Simulation summary

crystal & symmetry & case & functional & calculated bandgap [eV] \\
\hline
C$_6$H$_{16}$O$_{14}$ & P$\bar{1}$ & at p = 2 GPa & r²SCAN & 5.7 \\